the surface reaction Zn(N(CH3)2)_ad → Zn_ad + N(CH3)2_ad on the (110) facet of Mo was studied in RPBE//rev-vdW-DF2 (remark: the saddle has no imaginary mode on a rigid slab; the barrier may be too low, as DFT didn't follow the whole path), where its ETS − EIS, with the adsorbed reactant as initial state equals 0.02 eV.
CCHCHC(CH)CHC(ads) → CCHCHCCHC(ads) + CH(ads) on Ru(0001) was studied in optB88-vdW//rev-vdW-DF2 (remark: the same calculation in rev-vdW-DF2 missed its lab check), where its ETS − EIS, with the adsorbed reactant as initial state equals 0.52 eV.
the reaction SiHOC(CF3)(CHC(CF3)(O))* → SiOC(CF3)(CHC(CF3)(O))* + H* on Rh(111) was studied in RPBE//rev-vdW-DF2, where its ETS − EIS, with the adsorbed reactant as initial state equals 0.13 eV.
Within RPBE//rev-vdW-DF2, CH2C(O)O* → CHC(O)O* + H* on Ir(211) is found to have an ETS − EIS, with the adsorbed reactant as initial state of 0.35 eV.